Zr-substituted anatase TiO2 (3 Zr on Ti sites per 8 formula units), one SQS realization, zero-stress geometry, s.g. P2, axes in the parent anatase setting with a ≤ b, fixed-cell monodomain response at 0 K / PBEsol (remark: the same calculation in r2SCAN+rVV10 missed its lab check; seems to include a switch that may be irreversible; the cell is polar, so this may be a frozen ferroelectric's response) / permittivity between fields of ±1 MV/cm (along b): 81.8 / polarization induced by 1 MV/cm (along b, in the stiffer sense): 4.71 μC/cm² / energy density stored at 1 MV/cm (along b, in the stiffer sense): 1.96 J/cm³ / polarization induced by 1 MV/cm (along b, in the softer sense): 9.59 μC/cm² / energy density stored at 1 MV/cm (along b, in the softer sense): 2.65 J/cm³
anatase TiO2 with 1 Ga for Ti and 1 interstitial H in 16 formula units, lowest arrangement found, stress-free, space group P1, the ideal anatase cell's axes a ≤ b, single domain at 0 K and fixed strain / LDA (remark: the same calculation in r2SCAN+rVV10 missed its lab check) / permittivity between fields of ±1 MV/cm (along b): 48.6 / polarization induced by 1 MV/cm (along b, in the stiffer sense): 4.20 μC/cm² / energy density stored at 1 MV/cm (along b, in the stiffer sense): 2.09 J/cm³ / polarization induced by 1 MV/cm (along b, in the softer sense): 4.23 μC/cm² / energy density stored at 1 MV/cm (along b, in the softer sense): 2.11 J/cm³
16-formula-unit anatase TiO2 cell containing 2 Y_Ti and 1 oxygen vacancy (V_O), lowest arrangement found, stress-free, space group Pm, the ideal anatase cell's axes a ≤ b, single domain at 0 K and fixed strain / LDA (remark: the same calculation in r2SCAN+rVV10 missed its lab check; the anatase cell is probably only metastable; functionals disagree on whether it's polar; the cell is polar, so this may be a frozen ferroelectric's response) / permittivity between fields of ±1 MV/cm (along a): 62.9 / polarization induced by 1 MV/cm (along a): 5.48 μC/cm² / energy density stored at 1 MV/cm (along a): 2.33 J/cm³
anatase polymorph of TiO2 with 2 Al and 2 Sb incorporated substitutionally at Ti sites for every 8 formula units, space group C2/m, lowest-energy configuration sampled, fully relaxed at zero pressure, a ≤ b in the parent anatase frame, single domain, strain held fixed, 0 K / r2SCAN+rVV10 with PBEsol's Born charges and ε∞ (remark: this method missed its lab check) / permittivity between fields of ±1 MV/cm (along b): 30.3 / polarization induced by 1 MV/cm (along b): 2.59 μC/cm² / energy density stored at 1 MV/cm (along b): 1.28 J/cm³
perovskite SrTiO3 with 1 Sc for Ti and 1 Nb for Ti in 4 formula units, lowest arrangement found, stress-free, space group P1, pseudocubic axes a ≤ b ≤ c, single domain at 0 K and fixed strain / r2SCAN+rVV10 with PBEsol's Born charges and ε∞ (remark: this method missed its lab check; functionals disagree on how polar it is; the cell is polar, so this may be a frozen ferroelectric's response; omits the quantum motion that keeps real SrTiO3 non-polar) / permittivity between fields of ±1 MV/cm (along c): 115 / polarization induced by 1 MV/cm (along c, in the stiffer sense): 9.35 μC/cm² / energy density stored at 1 MV/cm (along c, in the stiffer sense): 3.91 J/cm³ / polarization induced by 1 MV/cm (along c, in the softer sense): 10.79 μC/cm² / energy density stored at 1 MV/cm (along c, in the softer sense): 4.37 J/cm³
perovskite-type CaTiO3 in which scandium replaces 1 of the titanium atoms and fluorine replaces 1 of the oxygen atoms in 8 formula units, stress-free P1 cell, most stable ordering found, pseudocubic frame with a ≤ b ≤ c, single-domain state at 0 K, strain held fixed / PBEsol (remark: the same calculation in r2SCAN+rVV10 missed its lab check; functionals disagree on how polar it is; seems to include a switch that may be irreversible; the cell is polar, so this may be a frozen ferroelectric's response; r2SCAN+rVV10 overestimates undoped CaTiO3's permittivity) / permittivity between fields of ±1 MV/cm (along b): 168 / polarization induced by 1 MV/cm (along b, in the stiffer sense): 9.83 μC/cm² / energy density stored at 1 MV/cm (along b, in the stiffer sense): 3.89 J/cm³ / polarization induced by 1 MV/cm (along b, in the softer sense): 19.77 μC/cm² / energy density stored at 1 MV/cm (along b, in the softer sense): 5.59 J/cm³
12-formula-unit anatase TiO2 cell containing 1 Ca_Ti and 1 oxygen vacancy (V_O), energetically preferred among the configurations studied, no residual stress, space group No. 8 (Cm), a ≤ b (ideal anatase host axes), monodomain at 0 K with strain held fixed / LDA (remark: the same calculation in r2SCAN+rVV10 missed its lab check) / permittivity between fields of ±1 MV/cm (along b): 44.4 / polarization induced by 1 MV/cm (along b): 3.85 μC/cm² / energy density stored at 1 MV/cm (along b): 1.92 J/cm³
rutile-structured TiO2 with 1 bismuth substituted for titanium and 1 interstitially incorporated hydrogen per 8 formula units, stress-free P1 phase, most stable arrangement tested, ideal rutile frame with a ≤ b, single-domain state at fixed strain and 0 K / LDA (remark: the same calculation in r2SCAN+rVV10 missed its lab check; the cell is polar, so this may be a frozen ferroelectric's response; undoped rutile TiO2 comes out much too soft) / permittivity between fields of ±1 MV/cm (along c): 74.3 / polarization induced by 1 MV/cm (along c, in the stiffer sense): 6.48 μC/cm² / energy density stored at 1 MV/cm (along c, in the stiffer sense): 3.23 J/cm³ / polarization induced by 1 MV/cm (along c, in the softer sense): 6.50 μC/cm² / energy density stored at 1 MV/cm (along c, in the softer sense): 3.24 J/cm³